DFT results

Compound & Symmetry & Case & Theory & Remark & Result \\
\hline
exit-channel complex of the gas-phase TiI₄ + Al(C₂H₅)₃ → Ti(C₂H₅)I₃ + Al(C₂H₅)₂I ligand exchange & - & singlet state & ωB97X-D3(BJ) & - & ΔS with respect to the free reactants at 298 K and 1 bar -169.8 J/(mol K); length of the extra iodine-aluminum bond connecting the two reaction partners 2.63 Å; I-Al Mayer bond order (extra bond between the reactants) 0.63; sum of Hirshfeld charges on the atoms of the first reactant 0.03 e \\
bare tungsten(110) & - & reaction MoCl5 → MoCl4* + Cl* at a full inhibitor layer of C6H6 (bound by C6H6 → C6H5* + ½ H2; 2.7 per nm²), supercell area 1.48 nm², p_gas = 10 Pa & transition-state theory on optB88-vdW//r²SCAN+rVV10 & not checked against measurements; each molecule is taken to wait as the bound ion; from a constrained structure, not a true saddle; the inhibitors move aside, over an unknown barrier; the rate leaves out the wait in a deeper state, so may be far too fast; the top may be a constrained point on the way into the layer; with estimated vibrations & log10(k_−1/s⁻¹) for the reverse step at 400 °C -1.6 \\
alpha-quartz SiO₂ & P3₂21, trigonal & H-P pair (Hᵢ–P(Si)), charge -1, spin 1/2, about C1 symmetry, nucleus: O with 1 Si at 1.59 Å and 1 P at 1.73 Å, 1.73 Å from the atom with the most spin & PBEsol on HSE06 geometries & this charge is never the stable one & ¹⁷O isotropic hyperfine coupling constant -32.3 MHz; electron–nuclear dipolar coupling constant T for ¹⁷O (A∥ = A_iso + 2T) -14.0 MHz; nuclear quadrupole coupling constant of ¹⁷O -5.15 MHz; local spin population from Voronoi analysis 0.091 electrons \\
rhombohedral GaInZnO₄ & R3m, rhombohedral & W on the Zn site (WZn), ordered cell, defect charge +4, defect density 1e20 cm⁻³, scattering by free carriers not included & HSE06 (partly with r²SCAN force constants) + T-matrix and Boltzmann transport & the same calculation in r2SCAN missed its lab check on dopants that give free carriers; the defect's scattering is probably a little low; the real, disordered material conducts heat much less well & mean phonon relaxation rate due to defect scattering at 0.5 THz 0.12 ns⁻¹; mean phonon relaxation rate due to defect scattering at 1 THz 2.1 ns⁻¹; mean phonon relaxation rate due to defect scattering at 1.5 THz 14 ns⁻¹; mean phonon relaxation rate due to defect scattering at 2 THz 93 ns⁻¹; mean phonon relaxation rate due to defect scattering at 3 THz 130 ns⁻¹; mean phonon relaxation rate due to defect scattering at 4 THz 180 ns⁻¹ \\
Cu₂O(100) with 5.6 bridging OH/nm² (model of native copper oxide) & - & full inhibitor layer of acetylacetone (enol) (bound by Hacac + OH* → C5H7O2* + H2O), surface cell area 1.43 nm², 2.8 molecules nm⁻² & r²SCAN+rVV10 & - & slab HOMO energy vs. vacuum -2.98 eV; LUMO energy of the slab relative to the vacuum level -1.91 eV \\
amorphous Al₂O₃ with 7.2×10¹⁴ OH/cm² & - & tricarbonyl(cycloheptatriene)molybdenum adsorbed, 1.11 nm² periodic slab model & transition-state theory on rev-vdW-DF2//r²SCAN+rVV10 & not checked against measurements; one patch of a glass that a learned potential made; the slab has a lower form & Arrhenius activation energy for molecular desorption (250 °C) 0.88 eV; lg(k_des/s⁻¹), molecular desorption, T = 150 °C 8.4; lg(k_des/s⁻¹), molecular desorption, T = 250 °C 10.4; lg(k_des/s⁻¹), molecular desorption, T = 350 °C 11.8; lg(k_des/s⁻¹), molecular desorption, T = 450 °C 12.7 \\
Si(100)-(2×1) surface with every surface dimer terminated by one F per atom & - & etch step (*Ge)SiF3 + *Ge-F → *Ge + *Ge + SiF4(g) (SiF4 leaving, with a neighbour's F; once the site has reacted with 2 F2; Ge in place of three of the site's Si neighbours), in-plane supercell area: 1.18 nm2 & transition-state theory on rev-vdW-DF2//r²SCAN+rVV10 & r2SCAN+rVV10 missed its lab check on barriers & log10(k/s⁻¹) for barrier crossing at 25 °C 4.5; log10(k/s⁻¹) for barrier crossing at 250 °C 8.2; log10(k/s⁻¹) for barrier crossing at 600 °C 10.1 \\
gas-phase dissociative ionization e⁻ + TiF4(NCMe) → TiF4⁺ + MeCN + 2 e⁻ & - & NCMe: acetonitrile & PBE0-D3(BJ)//ωB97X-D3(BJ) & not checked against measurements & thermochemical threshold Eth(0 K) 14.81 eV \\